First-principles data

We ran r²SCAN (on a learned potential's structures, which DFT didn't relax again where its forces were small, with any size correction from that potential's own relaxations) on CrIn2GeO8 [Amm2] (ion: Cu, by: interstitial, directions: 1) and found that its migration barrier for interstitial Cu is 1.60 eV.